{"formula": "beta-Si3N4", "sg": "P63/m", "case": "Re on Si's site, charge +1, spin 1, about Cs symmetry, nucleus: Si with 4 N at 1.73 to 1.76 Å, 3.25 Å from the atom with the most spin, mean of 2 alike", "xc": "HSE", "net spin on the atom (in its Voronoi cell) [electrons]": 0.014, "net s spin on the atom (in its PAW sphere) [electrons]": 0.003, "net p spin on the atom (in its PAW sphere) [electrons]": 0.006, "net d spin on the atom (in its PAW sphere) [electrons]": 0.003}
{"formula": "bixbyite In2O3", "case": "Sn_In–N_O center, charge +1, spin 1/2, on the In site with 6 O at a mean 2.18 Å, about C1 symmetry, nucleus: In with 5 O at 2.13 to 2.33 Å and 1 N at 2.22 Å, 2.22 Å from the atom with the most spin", "xc": "PBEsol on HSE06 geometries", "net spin on the atom (in its Voronoi cell) [electrons]": -0.005}
{"formula": "diamond-cubic Ge", "sg": "Fd-3m", "case": "C on Ge's site next to a vacancy of Ge, at the measured lattice, charge -2, spin 1, about Cs symmetry, nucleus: Ge with 4 Ge at 2.46 to 2.52 Å, 4.87 Å from the atom with the most spin, mean of 2 alike", "xc": "r2SCAN on HSE06 geometries", "net spin on the atom (in its Voronoi cell) [electrons]": 0.070}
{"formula": "zinc blende GaP", "sg": "F-43m, #216", "case": "H_i–Te_P center, charge +1, spin 1/2, about Cs symmetry, nucleus: P with 4 Ga at 2.36 Å, 2.36 Å from the atom with the most spin", "xc": "DD-PBE0 on HSE06 geometries", "remark": "this charge is never the stable one", "net spin on the atom (in its Voronoi cell) [electrons]": 0.040}